Q: What does r2SCAN meta-GGA give for Cu3Zn5Al3 (R3m)?
A: The spin polarization of the current (negative for minority spin) is 0.00 %, the ωp,min over all directions is 5.21 eV, the intraband plasma frequency maximised over crystal directions is 5.91 eV, the resistivity–mean free path product is 15.3 10⁻¹⁶ Ω m², the ρ × λ (best axis) is 13.2 10⁻¹⁶ Ω m² and the product of bulk resistivity and mean free path along the least favourable axis is 22.2 10⁻¹⁶ Ω m².

Task: estimate the r2SCAN meta-GGA result for SrAuHg4 (P-6).
Answer: spin polarization of the current (negative for minority spin) 0.00 %, ωp,min over all directions 3.34 eV, intraband plasma frequency maximised over crystal directions 4.03 eV, resistivity–mean free path product 21.7 10⁻¹⁶ Ω m², ρ × λ (best axis) 18.5 10⁻¹⁶ Ω m² and product of bulk resistivity and mean free path along the least favourable axis 23.7 10⁻¹⁶ Ω m²

Task: estimate the r2SCAN+rVV10 result for TlIn3F6 (P4/mmm).
Answer: spin polarization of the current (negative for minority spin) 0.00 %, rms group velocity of electrons at the Fermi energy 4.23 10⁵ m/s, ωp,min over all directions 1.18 eV, resistivity–mean free path product 41.4 10⁻¹⁶ Ω m², ρ × λ (best axis) 30.5 10⁻¹⁶ Ω m² and product of bulk resistivity and mean free path along the least favourable axis 143.7 10⁻¹⁶ Ω m²

Task: estimate the r2SCAN meta-GGA result for La4Al3 (P6/mmm).
Answer: spin polarization of the current (negative for minority spin) 0.00 %

Q: What does r2SCAN meta-GGA give for CsNi2Te2 (I4/mmm)?
A: The spin polarization of the current (negative for minority spin) is 0.00 %, the ωp,min over all directions is 0.39 eV, the intraband plasma frequency maximised over crystal directions is 3.65 eV, the resistivity–mean free path product is 19.8 10⁻¹⁶ Ω m², the ρ × λ (best axis) is 13.3 10⁻¹⁶ Ω m² and the rms group velocity of electrons at the Fermi energy is 3.56 10⁵ m/s.

Task: estimate the r2SCAN meta-GGA result for Sn5Te6 (R-3m).
Answer: spin polarization of the current (negative for minority spin) 0.00 %, ωp,min over all directions 2.10 eV, intraband plasma frequency maximised over crystal directions 2.68 eV, resistivity–mean free path product 37.1 10⁻¹⁶ Ω m², ρ × λ (best axis) 32.8 10⁻¹⁶ Ω m² and product of bulk resistivity and mean free path along the least favourable axis 50.5 10⁻¹⁶ Ω m²

Q: What does r2SCAN+rVV10 give for Lu3Se4 (C2/m)?
A: The spin polarization of the current (negative for minority spin) is 0.00 %, the rms group velocity of electrons at the Fermi energy is 6.95 10⁵ m/s, the ωp,min over all directions is 3.17 eV, the resistivity–mean free path product is 28.0 10⁻¹⁶ Ω m², the ρ × λ (best axis) is 21.9 10⁻¹⁶ Ω m² and the product of bulk resistivity and mean free path along the least favourable axis is 34.4 10⁻¹⁶ Ω m².

Q: What does r2SCAN meta-GGA give for B2 ScCu (Pm-3m)?
A: The spin polarization of the current (negative for minority spin) is 0.00 %, the ωp,min over all directions is 5.60 eV, the intraband plasma frequency maximised over crystal directions is 5.60 eV, the resistivity–mean free path product is 9.3 10⁻¹⁶ Ω m², the ρ × λ (best axis) is 9.3 10⁻¹⁶ Ω m² and the product of bulk resistivity and mean free path along the least favourable axis is 9.3 10⁻¹⁶ Ω m².